When the point defect Ca(Se) (q = 0) (next to 3 Ca and 3 La) in Ca3La5Se8 [R-3m] (32-atom cell, from the pure elements) is calculated with HSE06 hybrid DFT (remark: doubtful: it includes the strain energy of another functional's geometry), the E_f is 7.3 eV.
When La6BiSb3Te2 [P-1] is calculated with MS-B86bl, the DOS near EF (about ±0.4 eV) is 0.376 states/eV per atom.
We ran HSEsol on YAu4Sn(110) surface [P4/mmm] (10.3 Å film) (remark: doubtful: it includes the strain energy of another functional's geometry) and found that its γ_surf is 0.8 J/m^2.
We ran HSE12s on CuIrS2(11-20) surface [R-3m] (3.6 Å film) and found that its vacuum work function is 5.1 eV.
When the point defect V(Ir) (q = 0) in IrRh2Ni5 [I4/mmm] (32-atom cell) is calculated with r2SCAN meta-GGA, the average outward displacement of the defect's nearest neighbors is -0.042 Å and the maximum change in position of a host atom is 0.076 Å.
We ran r2SCAN meta-GGA on Ga substituting for Al (6-fold site) in Ti6Al7 [R-3m] (1 in 28) and found that its DOS near EF (about ±0.4 eV) is 0.577 states/eV per atom.
When Rh2CoAl [Fm-3m] is calculated with PBEsol+SOC, the DOS near EF (about ±0.2 eV) is 1.223 states/eV per atom, the largest atomic spin magnetic moment is 1.948 μ_B and the maximum absolute site-resolved orbital moment m_orb is 0.150 μ_B.
When the (101) surface of Hf3Mn2Pd [P4/mmm] (9.0 Å film) is calculated with AM05 (remark: doubtful: it includes the strain energy of another functional's geometry), the γ_surf is 2.6 J/m^2.
We ran r2SCAN+D3(BJ)-ATM+SOC on Ca2AuGa(110) surface [Amm2] (9.1 Å film) and found that its vacuum work function is 3.2 eV.
When the point defect Pb(Bi) in Pd3Bi2MnO8 [P-1] (1 in 4) is calculated with HSE06 hybrid DFT (remark: doubtful: it includes the strain energy of another functional's geometry), the substitution energy is 0.3 eV.
We ran AM05 on a neutral Mo vacancy in Rb2MoBr5I [I4mm] (36-atom cell, from the pure elements) (remark: doubtful: it includes the strain energy of another functional's geometry) and found that its E_f is 2.3 eV.
When PtSTe [Cm] is calculated with HSE06+D3(BJ), the computed E_gap is 0.0 eV.
When the point defect Cu(Rh) (q = 0) in RhCu [P4/nmm] (32-atom cell, Rh-rich) is calculated with DFT (PBEsol), the E_f is 0.1 eV.
When the point defect Mg(Ag) (site 1 of 2) in Pt3Ag4 [R3] (1 in 16) is calculated with DFT (PBEsol), the DOS near EF (about ±0.4 eV) is 0.620 states/eV per atom.
We ran HISS on Si substituting for C (site 1 of 2) in Nb4AlC3 [P63/mmc] (16.7% Si) and found that its DOS near EF (about ±0.4 eV) is 0.384 states/eV per atom.
When CoPd5Cu6Sn4 [Fmmm] is calculated with HISS, the net magnetic moment μ is 0.1 μ_B/atom.